DFT results

P21/c La2Si2O7(011) on Pna21 ZnSiN2(010)
functional: r²SCAN+rVV10 with HSE06 band edges
valence offset (film less substrate): -0.59 eV
conduction offset (film less substrate): 1.48 eV

F4̄3m YNiSb (110)/I4₁/amd HfSiO₄ (101)
functional: r²SCAN+rVV10
work of separation: 1.56 J/m²
shortest distance across: 2.34 Å
interface dipole: 1.06 eV

Pmn21 WTe2(001) on P63/mmc Nb4AlC3(0001)
functional: r²SCAN+rVV10
work of separation: 1.79 J/m²
shortest distance across: 2.71 Å
contact potential: 0.12 eV

largely disordered CaIr on amorphous HfSiO4
functional: r2SCAN
remark: a learned potential made the glass; this method failed its lab check
effective work function: 3.712 eV

Fm3̄m CoSi₂ (111)/C2/m Gd₃BiO₃ (001)
functional: r²SCAN+rVV10
shortest distance across: 1.78 Å
interface dipole: 2.65 eV

P63mc CdS(10-10) on I41/a BaMoO4(101)
functional: r²SCAN+rVV10
work of separation: 0.55 J/m²
shortest distance across: 2.26 Å
interface dipole: 1.75 eV

I4/mcm Ta₂B (101)/P6₃/m Si₃N₄ (101̄0)
functional: r²SCAN+rVV10
shortest distance across: 2.00 Å
interface dipole: -1.11 eV

I-42d AgInS2(110) on P-4m2 AlInP2(112) [zincblende (110)], fit 2
functional: r²SCAN+rVV10 with dielectric-dependent hybrid r²SCAN band edges
remark: not checked against measurements
valence offset (film less substrate): -0.38 eV
conduction offset (film less substrate): -0.99 eV

I-42m Cu2CdSnTe4(001) on Fm-3m BaO(100)
functional: r²SCAN+rVV10 with HSE06 band edges
valence offset (film less substrate): 0.65 eV
conduction offset (film less substrate): -2.06 eV

Al-terminated Ti₃AlC₂ (0001) with a La (111) overlayer
functional: r²SCAN+rVV10
work of separation: 2.42 J/m²
work of adhesion (at most twice the metal's surface energy): 1.70 J/m²
contact angle: 0 degrees
spacing: 2.50 Å

ScGa3 on InP(001)
functional: r²SCAN with HSE06 band edges
remark: this method failed its lab check
electron barrier: 0.20 eV
hole barrier: 1.13 eV

crystalline Sc₃Hf–a-HfO₂ interface, with 7 O/nm² at the interface
functional: r²SCAN with HSE06 band edges
remark: a learned potential made the glass; doubtful
hole barrier: 4.558 eV

interface between LaH₂ and InAlAs₂ (110)
functional: r2SCAN
interface energy: -0.60 J/m²

Pmmn RuB2(110) on F-43m SiGe(110)
functional: r²SCAN+rVV10 with HSE06 band edges
remark: this method failed a lab check: a barrier's change between two metals on one substrate
electron barrier: 0.54 eV
hole barrier: 0.47 eV

C54-type TiSi₂ (111) with an Ag (111) overlayer
functional: r²SCAN+rVV10
work of separation: 1.71 J/m²
work of adhesion (at most twice the metal's surface energy): 1.71 J/m²
contact angle: 68 degrees
spacing: 1.89 Å

Ge/Zn₀.₆₂₅Cd₀.₃₇₅S₀.₃₇₅Se₀.₆₂₅ heterostructure (substrate: GaAs(110))
functional: HSE06 + SOC
remark: this method failed a lab check: barrier for electrons
electron barrier from the first layer into the second: -0.182 eV

I-42m Cu2HgGeS4(001) on F-43m AlAs(100)
functional: r²SCAN+rVV10 with HSE06 band edges
valence offset (film less substrate): -0.84 eV
conduction offset (film less substrate): -1.74 eV

I4/mmm PbF₄ (001) with a Pnma YF₃ (010) overlayer
functional: r²SCAN+rVV10 with HSE06 band edges
valence offset (film less substrate): 1.40 eV
conduction offset (film less substrate): 7.96 eV

P2₁/c HfO₂ (111̄) with an I4̄2m Ag₂BaGeS₄ (001) overlayer
functional: r²SCAN+rVV10 with HSE06 band edges
valence offset (film less substrate): 2.60 eV
conduction offset (film less substrate): -1.44 eV

F-43m CdS(110) on I-42d ZnSnAs2(110)
functional: r²SCAN+rVV10 with dielectric-dependent hybrid r²SCAN band edges
remark: not checked against measurements
valence offset (film less substrate): -1.68 eV
conduction offset (film less substrate): 0.29 eV

Fm-3m Co2FeSi(110) on Fddd Sc2Te3(001)
functional: r²SCAN+rVV10
remark: this method failed a lab check: work of separation
work of separation: 1.78 J/m²

interface between a-Al₀.₅Ta₀.₅O₁.₇₁N₀.₁₉ and MoSe₂ monolayer
functional: r²SCAN with hybrid band edges
remark: a learned potential made the glass; this method failed its lab check
electron barrier: 0.963 eV
hole barrier: 2.58 eV

I4/mcm TiSb2(110) on P4/nmm LaOF(001)
functional: r²SCAN+rVV10 with HSE06 band edges
remark: this method failed a lab check: a barrier's change between two metals on one substrate
electron barrier: 2.25 eV
hole barrier: 4.14 eV

1L-MoSSe/1L-ZrS₂
functional: r²SCAN+rVV10 with HSE06 band edges
electron barrier from the lower sheet into the upper: 1.327 eV